Simulation summary

At the PBEsol+DMFT level, vanadium ruthenium zirconium nitride (VRu5ZrN7) in R3m (in the unit cell of VTi5ZrN7) shows a theoretical energy gap of 0.00 eV.
According to PBEsol+U, magnesium zinc oxide (Mg4Zn3O7) in R3m (remark: doubtful: it includes the strain energy of another functional's geometry) has an energy per atom referenced to the R-3m-ordered phase with 14% unlike pairs of -1.403 meV per atom.
At the r2SCAN meta-GGA level, Ru2TaVO8 in Imm2 (+2.4% biaxial strain in the (010) plane) shows an electronic DOS in a window of about ±0.4 eV centered on the Fermi energy of 0.430 states/eV per atom and an average in-plane stress (σxx + σyy)/2 (tensile > 0) of 11.67 GPa.
At the MACE-MPA-0 (machine-learned potential) level, Y4Co3Zn in Pmm2 (+1% biaxial strain in the (010) plane, other dimensions held) shows a strain energy per atom of 1.805 meV per atom and an average in-plane stress (σxx + σyy)/2 (tensile > 0) of 1.339 GPa.